Computed values

formula; symmetry; system; theory; remark; result
CuAu-ordered GaAlAs2; P-4m2; Nb on Al's site, an ordered alloy, in the growth that favours it most, with chemical potentials relative to the elements of -0.86 eV for Nb and -0.52 eV for Al; r2SCAN with HSE06 band edges; not checked against measurements; "E_f(q = +2, E_F = E_VBM) 1.69 eV; E_f(q = +1, E_F = E_VBM) 1.81 eV; E_f(q = 0, E_F = E_VBM) 2.38 eV; E_f(q = -1, E_F = E_VBM) 4.40 eV; E_f(q = -2, E_F = E_VBM) 6.86 eV; energy of defect formation with the Fermi level at the gap centre 2.38 eV"
SiO2 on Si(001); -; "Si atom (bonded to 1 H at 1.51 Å and 3 Si at 2.32 to 2.35 Å; bonded to the added H; 2.2 Å into the Si from the interface) at In on Si's site with added H (charge 0; 3.2 Å into the Si from the interface) in a stack"; PBEsol ΔSCF on HSE06 geometries; "atoms' shifts narrowly missed their lab check; one small model of the interface; the frozen core made Si's shifts 12% too large in test molecules"; "Si 2p CLS vs. the average BE inside defect-free Si 0.11 eV; silicon 2p chemical shift excluding final-state screening, referred to the average photoemission line inside the Si without the defect -0.10 eV; final-state component of the Si 2p CLS (vs. defect-free Si interior average) 0.21 eV"
CdF2 (111) surface; -; reaction Cd* + F* + SiH4(g) → CdH* + SiH3F(g) at a top Cd atom (originally bonded to 7 F), surface area of 1.50 nm² per cell; RPBE//r2SCAN+rVV10; "not checked against measurements; a state may be metastable"; reaction energy of the ligand's uptake 0.13 eV
interstitial H in the Cu(100) subsurface; -; 1.7 H atoms/nm², lowest-energy site 2.15–4.3 Å below the surface; RPBE on rescaled rev-vdW-DF2 geometries; -; ΔE_abs for ½ H2(g) → H(abs) (exothermic negative) 0.54 eV
bare In0.5Ga0.5As(110) surface; -; "surface As atom (bonded to Ga and 2 In, and to Si of the adsorbate; 0.4 Å below the adsorbate-free surface's top heavy atom) beside reacted SiH2I2 (split into H2ISi (on As) and I (on In)), surface coverage 0.69 nm⁻²"; r2SCAN on r2SCAN+rVV10 geometries; "the alloy is an ordered stand-in; other products may be lower"; "initial-state Bader charge of As (no core hole) -0.91 e; QTAIM charge of As in the presence of the core hole, including the hole's charge -0.97 e"
one adsorbed Na atom on the bare (100) surface of TiN; -; -; r2SCAN+rVV10; the program warned about an electronic state; "nearest-neighbor N distance at the lowest-energy site 2.46 Å; z_ad − z_top(clean) at the lowest-energy site 2.50 Å; atoms-in-molecules (AIM) charge at the lowest-energy site 0.49 e; absolute Hirshfeld spin moment of the adatom at its most stable site 0.34 μB"
m-hafnium(IV) oxide; -; Lu–W complex (Lu_Hf–W_Hf), charge 0, spin 1/2, about C1 symmetry, nucleus: W with 7 O at 1.92 to 2.22 Å, part of the defect and with the most spin; HSE06; -; "local spin population from Voronoi analysis 0.760 electrons; PAW-sphere s spin population of the atom 0.041 electrons; site-projected net spin of p character (PAW sphere) 0.003 electrons; integrated d spin density inside the atomic PAW sphere 0.738 electrons; f-electron spin density integrated over the atomic PAW sphere 0.001 electrons"
C; Fd-3m; Al on C's site next to Al on C's site, charge +1, spin 1/2, about Cs symmetry, nucleus: C with 4 C at 1.53 to 1.54 Å, 2.4 Å from the atom with the most spin, mean of 2 alike; r2SCAN on HSE06 geometries; -; local spin population from Voronoi analysis 0.033 electrons
α-quartz silicon(IV) oxide; P3_221, no. 154; F–S complex (F_O–S_O), charge 0, spin 1/2, about C1 symmetry, nucleus: F with 1 Si at 1.58 Å, part of the defect, 2.88 Å from the atom with the most spin; r2SCAN on HSE06 geometries; "this charge is never the stable one; in a test radical the isotropic part was over 25% off the all-electron value"; "isotropic part of the fluorine-19 hyperfine coupling -2.37 MHz; ¹⁹F dipolar hyperfine coupling T (A∥ = A_iso + 2T) 1.17 MHz"
hydrogenated a-Si containing 10 atomic percent hydrogen (represented by H12Si108); -; reaction Si-Si + CH3OH → Si-OCH3 + H-Si of one molecule with one Si-Si bond, minimum encountered when sampling such bonds; PBE0-D3(BJ) on r2SCAN+rVV10 geometries; "barely checked against measurements; a learned potential made the glass; some cells of the glass have a lower form; probably about 0.2 eV too low, to judge by coupled cluster on molecules"; ΔE‡ (relative to the separated gas molecule and glass) 0.45 eV
reaction Al(C2H5)2(EtCp)* → Al(C2H5)2* + (EtCp)* on Al/Ru-terminated RuAl(110); -; -; rev-vdW-DF2; "this method puts whole depositions too far uphill; an adsorbate's ring lies on the surface, and has nearly left its metal"; reaction energy at infinite separation of the adsorbed species -0.31 eV
precursor complex in the gas-phase ligand metathesis of IrHF5 with SiH4 giving IrH2F4 and SiH3F; -; total spin 3/2; ωB97M-V//ωB97X-D3(BJ); "not checked against measurements; strong spin-orbit coupling is left out"; enthalpy relative to the separated reactants at 298 K -2.5 kJ mol⁻¹
4H-SiC; P63mc; Si on C's site next to interstitial O, 4H polytype, charge -1, spin 1/2, on the hexagonal site of C, about Cs symmetry, nucleus: Si with 4 C at 1.88 to 1.89 Å, 4.89 Å from the atom with the most spin; PBEsol on HSE06 geometries; "this charge is never the stable one; the isotropic part lacks core polarization"; "isotropic hyperfine interaction with the ²⁹Si nucleus -28.3 MHz; silicon-29 dipolar hyperfine coupling constant (A∥ − A_iso)/2 -2.22 MHz"
CH2OH adsorbed on Mo(321) precovered with 6.3 I per nm²; -; 1.11 nm² cell; optB88-vdW//rev-vdW-DF2; the same calculation in rev-vdW-DF2 missed its lab check on clean surfaces; "ΔE_form with CH4, H2O and H2 gases as the energy reference 1.02 eV; ΔΔE_ads vs. clean surface (positive = weaker binding) 0.74 eV"
germanium vacancy (V_Ge) in the vicinity of the Ge(001)-Al2O3 interface; -; 0.6 Å into the Ge from interface 1, the upper (001) face of Ge against Al2O3, at a site bonded to 2 Ge + 2 O; HISS; "one site in one model; includes a wider rearrangement of the stack; the carrier is trapped on other atoms nearby; its rebonding leaves an atom further out short of a bond; not converged with the cell's size; the same calculation in HSE06 missed its lab check"; effective electron correlation energy, U_eff, of the defect in charge state -1 0.62 eV
Ge(111) surface with each top-layer Ge bonded to one Cl, after 1.6 O/nm² are adsorbed; -; surface area of 1.25 nm² per cell; r2SCAN+rVV10; a rebuilt layer, which a real surface needn't reach; "mean Bader charge before modification of surface Ge bonded to 1 O of the added atoms 0.26 e; post-modification mean Bader charge of surface Ge bound to 1 added O 0.91 e; d_bb(Ge–Ge), mean over intact back bonds, before modification, surface Ge bonded to 1 added O 2.445 Å; mean bond distance from surface Ge carrying 1 added O to its back-bonded Ge neighbours, intact bonds, after modification 2.436 Å"
NH2- and H-covered AlN(10-10), each outermost Al bearing one NH2 and each outermost N one H; -; "reaction N-H* + N-Ta(NH2)4* → (N)2Ta(NH2)3* + NH3 (condensation; following N-H* + TaCl5 → N-TaCl4* + HCl and then N-TaCl4* + NH3 → N-TaCl3(NH2)* + HCl and then N-TaCl3(NH2)* + NH3 → N-TaCl2(NH2)2* + HCl and then N-TaCl2(NH2)2* + NH3 → N-TaCl(NH2)3* + HCl and then N-TaCl(NH2)3* + NH3 → N-Ta(NH2)4* + HCl; the grafted Ta is bonded to one N of the surface), A = 0.93 nm² per surface cell"; HSE06-D3(BJ)//r2SCAN+rVV10; "not checked against measurements; a surface group had already gained or lost an atom, unlike in the equation; the starting fragment isn't quite the equation's"; desorption energy of the volatile product 0.99 eV
non-polar Pbcn phase of HfO2 with 9.38% of the cations replaced by Sc and 9.38% by P; -; σ = 0, single SQS configuration, Hf26Sc3P3O64; HSE06 on r2SCAN+rVV10 geometries; not checked against measurements; "highest occupied energy level vs. that of the polar Pca2_1 polymorph, aligned on the anions -0.49 eV; conduction band minimum relative to that of the polar Pca21 phase (aligned at the anions) -0.58 eV"
wurtzite GaN co-doped with Ca (8.33% of cation sites) and Ti (8.33% of cation sites); -; (0001) film, biaxial strain ε = +2%, one Ga40Ca4Ti4N48 quasirandom cell, lowest-lying unconstrained +P to −P path found, 48 f.u.; r2SCAN+rVV10; -; "V‡ per cation site 24.62 Å^3; c/a at the transition state 1.577; calculated energy gap (at the transition state) 1.98 eV"
Ir(111)-(2×2) with 0.25 ML of O in fcc sites; -; C atom (bonded to N and 3 C) of intact adsorbed tBuNH2, surface coverage 0.98 nm⁻²; RPBE ΔSCF on r2SCAN+rVV10 geometries; not checked against measurements; core-level C 1s binding-energy shift (relative to C bonded to N and 3 C in gaseous tBuNH2, after adding the adsorbate-free surface's work function) -0.06 eV
TiC (titanium(IV) carbide); Fm-3m, no. 225; vacancy-assisted Rh migration, at a C lattice site with a paired C vacancy, rich limits bounded by the pure elements or by spontaneously forming vacancies, no competing compounds included; RPBE on r2SCAN geometries; "the same calculation in r2SCAN missed its lab check; diffusion in real samples may be far faster"; "E_a for diffusion, equilibrium c_v, Ti-rich 1.88 eV; E_a for diffusion, equilibrium c_v, C-rich 2.38 eV"
HfZrO4; Pc; La on Zr's site, net spin 1 μB at charge 0 and 0 μB at charge -1; r²SCAN; "the same atoms are lower as another defect; such values missed their lab check"; "ħω_eff, charge state q = 0, along the 0/-1 configuration coordinate 26 meV; Franck–Condon energy E_FC in final charge state -1, from the ground-state geometry of initial charge state 0 1.18 eV; Huang–Rhys factor in charge state -1, starting from the geometry of charge state 0 30; ħω_eff, charge state q = -1, along the 0/-1 configuration coordinate 34 meV; emission bandwidth at 0 K for electron capture by a center of charge 0 0.60 eV"
bare β-Si3N4(0001); -; reaction BCl3 → BCl2* + Cl* (dissociative adsorption), in-plane supercell area of 1.50 nm²; RPBE//r2SCAN+rVV10; not checked against measurements; "reactant adsorption energy (negative if bound) -0.46 eV; reaction energy ΔE (separated reactants → product) -2.82 eV"
Si (elemental silicon); -; Bi–Si complex (Bi_Si–Si_i), spin-1/2 center with charge 0, near-Cs symmetry; r2SCAN on HSE06 geometries; -; "total net spin on bismuth atoms 0.38 electrons; total net spin on silicon atoms 0.62 electrons"
α-In2Se3-like In2Te3 homobilayer in AcBbA BcCaB registry (bottom layer tetrahedral side up, top layer tetrahedral side down); -; atomic planes listed from the bottom, A/B/C for anions and a/b/c for cations; r2SCAN+rVV10; "not checked against measurements; a layer's own planes slip at some shifts, so it may keep its form only by symmetry"; "interlayer separation measured between the facing planes of atoms 3.380 Å; dipole potential step (upper vacuum relative to lower vacuum) -30.6 mV; rigid-layer shear mode frequency 10.5 cm^-1; interlayer breathing mode frequency in the rigid-layer approximation 17.6 cm^-1; difference in mean electrostatic potential at the atomic sites (upper layer minus lower) -32.0 mV; electron transfer from the bottom layer to the top layer 1.01 ×10¹² cm⁻²"
tetragonal SrTiO3; I4/mcm; Cd on Ti's site, net spin 1 μB at charge -1 and 0 μB at charge -2; DD-r2SCAN; "one charge is never the lowest (negative U); depends on the cell's size; the host itself traps this carrier about as well; may include a distortion of the host itself"; "(1−/2−) CTL above the VBM 0.66 eV; (1−/2−) CTL below the CBM 3.09 eV"
reaction HfHCpN* → HfCpN* + H* on Hf/N-terminated HfN(100); -; -; rev-vdW-DF2; this method puts whole depositions too far uphill; reaction energy at infinite separation of the adsorbed species 0.89 eV
indium gallium oxide (amorphous, 2 In per 1 Ga); -; "In atom (neighbours O at 2.11, 2.13, 2.15, 2.24, 2.25 and 2.39 Å; nearest metal In at 3.35 Å; 3.11 Å from the defect) at interstitial H (charge +1; as a hydroxyl; nearest metals Ga at 2.4 Å, In at 2.6 Å, Ga at 2.9 Å, In at 2.9 Å and In at 3.1 Å)"; r2SCAN ΔSCF; "not checked against measurements; a learned potential made the glass; without the cell's charged background, about 0.2 eV higher per unit of positive charge"; ΔBE(In 3d) relative to the In mean in the defect-free film 0.35 eV
amorphous In-Zn oxide (In:Zn = 2:1); -; "O atom (bonded to 3 In and 1 Zn; 3.20 Å from the defect) at an O vacancy holding two H (charge 0; as two H on metals; the missing O was bonded to 4 In; nearest metals In at 1.7 Å, In at 2.4 Å, In at 2.4 Å, In at 2.8 Å and Zn at 3.7 Å)"; HSE06 on r2SCAN geometries; "such values missed their lab check; a learned potential made the glass; includes a lasting rearrangement of the glass"; ¹⁷O quadrupolar coupling constant C_Q 1.71 MHz
wurtzite AlN co-doped with Zn (4.17% of cation sites) and Ge (4.17% of cation sites); -; σ = 0, Al44Zn2Ge2N48 SQS (one configuration), homogeneous P reversal, wurtzite → h-BN-like → inverted wurtzite; HSE06 on r2SCAN+rVV10 geometries; -; calculated energy gap (at the transition state) 4.08 eV
NbN (niobium(III) nitride); P-6m2, no. 187; Cd-for-Nb substitution, Δμ_i ≤ 0 and vacancy E_f ≥ 0 as the only bounds on the rich limits, no limits from other compounds; PBEsol on r2SCAN geometries; "not checked against measurements; a structure wasn't relaxed in its final electronic state"; "solution energy of Cd under Nb-rich conditions, relative to bulk Cd 5.17 eV; solution energy of Cd under N-rich conditions, relative to bulk Cd 2.51 eV"
amorphous Ga2O3; -; "Ga atom (bonded to 5 O; 3.21 Å from the defect) at an O vacancy holding one H (charge +1; as H on metal; the missing O was bonded to 3 Ga; nearest metals Ga at 1.8 Å, Ga at 2.1 Å, Ga at 2.4 Å, Ga at 3.2 Å and Ga at 3.5 Å)"; r²SCAN; "not checked against measurements; a learned potential made the glass; without the cell's charged background, about 0.2 eV higher per unit of positive charge; with the core hole its sign may differ"; "initial-state ΔBE(Ga 1s) vs. the Ga mean in the defect-free film 0.16 eV; defect-induced initial-state shift in the Ga 1s binding energy of the same atom 0.09 eV"